The (0001) surface of corundum-type In2O3 (R-3c) (9.8 Å film) was studied in MACE-MPA-0+D3(BJ) (machine-learned potential), where its surface energy σ equals 1.45 J/m².